Calculations on the (110) surface of Mg2RhAu in Fm-3m (8.9 Å film) with DFT-LDA yield a DOS within ~0.2 eV of E<sub>F</sub> of 0.466 states/eV per atom.

With MACE-MPA-0 (machine-learned potential), we obtain for Ti<sub>4</sub>AlSb in C2/m a minimum optical phonon frequency ω<sub>min</sub> at the Γ point (imaginary modes negative) of 108.6 1/cm.